{"formula": "Sc5O2", "sg": "P-1", "xc": "MS-B86bl", "density of states within about 0.4 eV of the Fermi level [states/eV per atom]": 0.995}
{"formula": "Sn4As3S", "sg": "Cmmm", "case": "neutral S-on-Sn antisite (next to 5 As and 1 S), 32-atom cell", "xc": "DFT (PBEsol)", "density of states within about 0.4 eV of the Fermi level [states/eV per atom]": 0.412}
{"formula": "La2Pt8P", "sg": "Cm", "xc": "r²SCAN+SOC", "density of states within about 0.4 eV of the Fermi level [states/eV per atom]": 0.437}
{"formula": "Ti3TaWC5", "sg": "R3m", "xc": "hybrid DFT (HSE06)", "density of states within about 0.4 eV of the Fermi level [states/eV per atom]": 0.229}